DFT results

| compound | case | theory | remark | result |
|---|---|---|---|---|
| low-cristobalite SiO2(101) with 4.9 single silanol groups per square nanometre | reaction O-Sn(NMe2)3* + OH → O-Sn(NMe2)2(OH)* + NMe2 (ligand's substitution by a radical; following O-H* + Sn(NMe2)4 → O-Sn(NMe2)3* + HNMe2; the grafted Sn is bonded to one O of the surface), slab model with a 1.63 nm² lateral cell | ωB97M-V//r2SCAN+rVV10 | not checked against measurements; an electron probably moves on adsorption; the saddle may be that of another motion; the surface has already gained unpaired spins | energy barrier measured from the adsorbed state 0.28 eV; overall kinetic barrier for reaction and desorption (largest cumulative climb between any state and a later one) 0.77 eV |
| Si(001)-(2×1):H at an in-plane strain of −1.5% | reaction H* + H* → H2(g) (recombinative desorption) with one atom from each of two neighbouring top atoms that aren't dimerised (SiH-H and SiH-H), slab model with a 2.29 nm² lateral cell | ωB97M-V//r2SCAN+rVV10 with a CCSD(T) cluster correction | r2SCAN+rVV10 missed its lab check on barriers; a lower path may exist | activation energy barrier (Ea) 3.00 eV; reverse barrier height with respect to the products in their adsorbed state 2.81 eV |